Calculated properties

amorphous Si3N4 with 4.3 NH2 and 4.3 NH per nm², Ge2H6 adsorbed, 1.16 nm² cell / r2SCAN+rVV10 (remark: one patch of a glass that a learned potential made; the slab has a lower form) / shortest distance from the molecule's Ge to the surface's N 3.33 Å / Bader charge of the adsorbate 0.00 e